| crystal | space group | system | method | V/N [Å³ per atom] |
|---|---|---|---|---|
| IrAg2CuAl4 | P3m1 | +1.6% uniaxial strain along [11-20] | PET-MAD-S 1.6 (machine-learned potential) | 15.8 |